Simulation summary

- reaction Ir(C2H4)2(Cp)* → Ir(cyclo[CCHCHCHCH])(C2H4)2* + H* on Ir(211) precovered with 5.5 H per nm², in-plane cell area 1.82 nm²: optB88-vdW//rev-vdW-DF2 (remark: the same calculation in rev-vdW-DF2 missed its lab check on clean surfaces' barriers; the barrier may be far too high, as the path may not begin at the reactant's lowest pose) E_TS − E(gas-phase reactant) -1.75 eV, transition-state destabilization relative to the clean surface, both energies referenced to the gas (positive = less stable) 1.76 eV
- (CH3)3CNH2(ads) → CH3C(CH2)(CH3)NH2(ads) + H(ads) on Ru(0001) at a CH2CHCHCH2 precoverage of 2.0 nm⁻², in-plane cell area 1.02 nm²: rev-vdW-DF2 (remark: this method missed its lab check on clean surfaces' barriers; any barrier to entering the layer is left out) E_TS − E(gas-phase reactant) -0.30 eV